Calculations on monoclinic C12H10O2PbS2 (P21/c) with r2SCAN+rVV10 yield a Pb-site Vzz of 15.3 ×10²¹ V/m², an electric field gradient asymmetry η at the lead nucleus of 0.27, an O-site Vzz of 14.8 ×10²¹ V/m², an electric field gradient asymmetry η at the oxygen nucleus of 0.95, a modulus of the oxygen nuclear quadrupole coupling e²Qq/h of 9.15 MHz and a maximum oxygen nuclear quadrupole resonance (NQR) frequency of 2.44 MHz.

Calculations on rhombohedral PaHSeI (R3m) with r2SCAN+rVV10 yield an I-site Vzz of 5.57 ×10²¹ V/m², an electric field gradient asymmetry η at the iodine nucleus of 0.00, a modulus of the iodine nuclear quadrupole coupling e²Qq/h of 92.6 MHz and a maximum iodine nuclear quadrupole resonance (NQR) frequency of 27.8 MHz.

With DFT-r2SCAN, we obtain for monoclinic Cu5Ga (C2/m) a Ga-site Vzz of 0.57 ×10²¹ V/m², an electric field gradient asymmetry η at the gallium nucleus of 0.50, a modulus of the gallium nuclear quadrupole coupling e²Qq/h of 2.36 MHz and a maximum gallium nuclear quadrupole resonance (NQR) frequency of 1.23 MHz.

Calculations on FeCrO4F (C2/c) with r2SCAN+U yield a Fe-site Vzz of 1.80 ×10²¹ V/m², an electric field gradient asymmetry η at the iron nucleus of 0.57, a Cr-site Vzz of -1.43 ×10²¹ V/m², an electric field gradient asymmetry η at the chromium nucleus of 0.71, a modulus of the chromium nuclear quadrupole coupling e²Qq/h of 5.20 MHz and a maximum chromium nuclear quadrupole resonance (NQR) frequency of 2.81 MHz.

With DFT-r2SCAN, we obtain for Li6Sb2S7 (C2/m) a Sb-site Vzz of -9.13 ×10²¹ V/m², an electric field gradient asymmetry η at the antimony nucleus of 0.21, a modulus of the antimony nuclear quadrupole coupling e²Qq/h of 120 MHz and a maximum antimony nuclear quadrupole resonance (NQR) frequency of 35.7 MHz.

Calculations on tetragonal FeCoSn4 (I422) with DFT-r2SCAN yield a Fe-site Vzz of 1.15 ×10²¹ V/m², an electric field gradient asymmetry η at the iron nucleus of 0.40, a Co-site Vzz of 1.89 ×10²¹ V/m², an electric field gradient asymmetry η at the cobalt nucleus of 0.38, a modulus of the cobalt nuclear quadrupole coupling e²Qq/h of 19.2 MHz and a maximum cobalt nuclear quadrupole resonance (NQR) frequency of 4.06 MHz.

With r2SCAN+rVV10, we obtain for trigonal Rb3Pb2SnCl9 (P-3m1) a Pb-site Vzz of 2.21 ×10²¹ V/m², an electric field gradient asymmetry η at the lead nucleus of 0.00, a Sn-site Vzz of -1.61 ×10²¹ V/m² and an electric field gradient asymmetry η at the tin nucleus of 0.00.

Calculations on cubic WCr4Pt (F-43m) with DFT-r2SCAN yield a W-site Vzz of -1.01 ×10²¹ V/m², an electric field gradient asymmetry η at the tungsten nucleus of 0.00, a Cr-site Vzz of -3.02 ×10²¹ V/m², an electric field gradient asymmetry η at the chromium nucleus of 0.12, a modulus of the chromium nuclear quadrupole coupling e²Qq/h of 11.0 MHz and a maximum chromium nuclear quadrupole resonance (NQR) frequency of 5.50 MHz.

Calculations on orthorhombic FeNiCuGe2 (Pmma) with DFT-r2SCAN yield a Fe-site Vzz of -3.73 ×10²¹ V/m², an electric field gradient asymmetry η at the iron nucleus of 0.43, a Ni-site Vzz of 0.46 ×10²¹ V/m², an electric field gradient asymmetry η at the nickel nucleus of 0.58, a modulus of the nickel nuclear quadrupole coupling e²Qq/h of 1.80 MHz and a maximum nickel nuclear quadrupole resonance (NQR) frequency of 0.946 MHz.

With DFT-r2SCAN, we obtain for Au2Zn4Sn (P42/mnm) a Zn-site Vzz of -5.99 ×10²¹ V/m², an electric field gradient asymmetry η at the zinc nucleus of 0.62, a modulus of the zinc nuclear quadrupole coupling e²Qq/h of 17.7 MHz, a maximum zinc nuclear quadrupole resonance (NQR) frequency of 4.98 MHz, a Sn-site Vzz of 11.4 ×10²¹ V/m² and an electric field gradient asymmetry η at the tin nucleus of 0.56.

With r2SCAN+U, we obtain for SrMgCo2F8 (P2/m) a Sr-site Vzz of 8.33 ×10²¹ V/m², an electric field gradient asymmetry η at the strontium nucleus of 0.37, a modulus of the strontium nuclear quadrupole coupling e²Qq/h of 61.4 MHz, a maximum strontium nuclear quadrupole resonance (NQR) frequency of 10.1 MHz, a Mg-site Vzz of 1.10 ×10²¹ V/m² and an electric field gradient asymmetry η at the magnesium nucleus of 0.32.

With DFT-r2SCAN, we obtain for tetragonal Co2FeAl (P4/mmm) a Co-site Vzz of -1.41 ×10²¹ V/m², an electric field gradient asymmetry η at the cobalt nucleus of 0.00, a modulus of the cobalt nuclear quadrupole coupling e²Qq/h of 14.3 MHz, a maximum cobalt nuclear quadrupole resonance (NQR) frequency of 3.07 MHz, a Fe-site Vzz of 1.00 ×10²¹ V/m² and an electric field gradient asymmetry η at the iron nucleus of 0.00.

Calculations on orthorhombic Li2BaSbH (Cmcm) with DFT-r2SCAN yield a H-site Vzz of 0.27 ×10²¹ V/m², an electric field gradient asymmetry η at the hydrogen nucleus of 0.09, a modulus of the hydrogen nuclear quadrupole coupling e²Qq/h of 0.019 MHz and a maximum hydrogen nuclear quadrupole resonance (NQR) frequency of 0.015 MHz.

Calculations on monoclinic C12H8CdI2N2 (C2/c) with r2SCAN+rVV10 yield an I-site Vzz of -22.9 ×10²¹ V/m², an electric field gradient asymmetry η at the iodine nucleus of 0.67, a modulus of the iodine nuclear quadrupole coupling e²Qq/h of 380 MHz and a maximum iodine nuclear quadrupole resonance (NQR) frequency of 106 MHz.

With r2SCAN+rVV10, we obtain for hexagonal WS2 (P-6m2) a W-site Vzz of -17.4 ×10²¹ V/m², an electric field gradient asymmetry η at the tungsten nucleus of 0.00, a S-site Vzz of -4.83 ×10²¹ V/m², an electric field gradient asymmetry η at the sulfur nucleus of 0.00, a modulus of the sulfur nuclear quadrupole coupling e²Qq/h of 8.10 MHz and a maximum sulfur nuclear quadrupole resonance (NQR) frequency of 4.05 MHz.

Calculations on monoclinic Ag6Se2F (C2/m) with DFT-r2SCAN yield a Se-site Vzz of 10.9 ×10²¹ V/m², an electric field gradient asymmetry η at the selenium nucleus of 0.69, a F-site Vzz of -5.67 ×10²¹ V/m² and an electric field gradient asymmetry η at the fluorine nucleus of 0.26.